First-principles data

HSE06 on r2SCAN geometries gives an O vacancy with one H 2.2 Å away (charge 0; as H on metal; the missing O was bonded to 2 In and 1 Ga; the metals nearest to the vacant site are In at 1.7 Å, Ga at 1.9 Å, In at 2.9 Å, Zn at 3.2 Å and In at 3.4 Å) in a-InGaZnO (In:Ga:Zn = 3:1:1) (remark: not checked against measurements; a learned potential made the glass; it may ionize in a larger cell; this form is never the stable one in HSE06) a standard deviation of the whole ESR pattern from In, Ga and H hyperfine splittings of 142.4 mT, a standard deviation of the whole ESR pattern from In, Ga and H hyperfine splittings (without the nucleus that adds most) of 50.6 mT and a participation ratio of the spin (as a share of a cell of about 170 atoms) of 0.054. HSE06 on r2SCAN geometries gives an O vacancy with one H 2.1 Å away (charge 0; as H on metal; the missing O was bonded to 2 Ga; the metals nearest to the vacant site are Ga at 1.2 Å, Ga at 2.2 Å, Ga at 3.2 Å, Ga at 3.5 Å and Ga at 3.5 Å) in amorphous Ga2O3 (remark: not checked against measurements; a learned potential made the glass; this form is never the stable one in HSE06) a standard deviation of the whole ESR pattern from In, Ga and H hyperfine splittings of 61.5 mT, a standard deviation of the whole ESR pattern from In, Ga and H hyperfine splittings (without the nucleus that adds most) of 9.9 mT and a participation ratio of the spin (as a share of a cell of about 180 atoms) of 0.023. LAK on r2SCAN geometries gives an O vacancy holding one H (charge 0; as H on metal; the missing O was bonded to 1 In and 2 Zn; nearest metals Zn at 1.6 Å, In at 2.1 Å, In at 2.5 Å, Ga at 3.0 Å and Zn at 3.0 Å) in a-InGaZnO (In:Ga:Zn = 1:1:4) (remark: not checked against measurements; a learned potential made the glass; this form is never the stable one in HSE06) a standard deviation of the whole ESR pattern from In, Ga and H hyperfine splittings of 780.2 mT, a standard deviation of the whole ESR pattern from In, Ga and H hyperfine splittings (without the nucleus that adds most) of 3.1 mT and a participation ratio of the spin (as a share of a cell of about 160 atoms) of 0.026.